Simulation summary

When HfTi2CN2 (I4/mmm) is calculated with PBEsol, the unit cell dimension a is 3.101 Å, the lattice constant c is 12.92 Å, the density is 8.398 g/cm3 and the mean nearest-neighbour (NN) spacing is 2.110 Å.

We ran r²SCAN on Zn5Au (P-62m) and found that its unit cell dimension a is 4.786 Å, its lattice constant c is 4.386 Å, its density is 9.996 g/cm3 and its mean nearest-neighbour (NN) spacing is 2.707 Å.